Calculated properties

Ti2O3(C4O4) [Cmmm] by r2SCAN+rVV10 -> static dielectric constant 22.2
CaGeP2S6 [Pc] by r2SCAN+rVV10 -> static dielectric constant 15.9
NaBiF6 [R-3] by r2SCAN meta-GGA -> static dielectric constant 4.2
aphthitalite (K3Na(SO4)2) by r2SCAN meta-GGA -> static dielectric constant 7.4
RbBi3O4Cl2 [P4/mmm] by r2SCAN+rVV10 -> static dielectric constant 24.7
SiNCl [Pmmn] by r2SCAN+D4 -> static dielectric constant 9.9
Ba2AcN2I [Pc] by r2SCAN meta-GGA -> static dielectric constant 31.8
AuScS2 [R-3m] by r2SCAN meta-GGA -> static dielectric constant 12.1
HgC2N3 [P-1] by r2SCAN+rVV10 -> static dielectric constant 8.3
Tl2CdSe2 [Ibam] by r2SCAN+rVV10 -> static dielectric constant 24.6
RbNaTa2O6 [R3m] by r2SCAN meta-GGA -> static dielectric constant 151.6
half-Heusler YPtSb by r2SCAN meta-GGA -> static dielectric constant 19.4